DFT results

* 4H-SiC (P63mc) with Zn on 2.78% of the C sites (1.3×10²¹ cm⁻³), periodic array of neutral dopants, site beside 4 Si (hexagonal), at the undoped r2SCAN lattice, site symmetry 3m, no spin-orbit coupling: HSE06 on r2SCAN geometries (remark: not checked against measurements; another form is close in energy, and other methods may prefer it) doping-induced valence band edge shift (aligned at the host cores) -0.164 eV, VBM spectral weight 78 %, Zn share of the VB edge 0.6 %, difference in valence band edge energy between spin channels (minority minus majority) 0.032 eV, shift of the conduction band minimum on doping, referenced to the host atomic cores 0.057 eV, Bloch character retained by the conduction band edge 92 %
* BAs (F-43m) with Mg on 6.25% of the B sites (2.3×10²¹ cm⁻³), periodic array of neutral dopants, at the undoped r2SCAN lattice, no spin-orbit coupling: DFT-r2SCAN (remark: not checked against measurements) doping-induced valence band edge shift (aligned at the host cores) 0.398 eV, VBM spectral weight 77 %, Mg share of the VB edge 2.6 %, shift of the conduction band minimum on doping, referenced to the host atomic cores 0.147 eV, Bloch character retained by the conduction band edge 90 %, Mg character of the CBM 1.5 %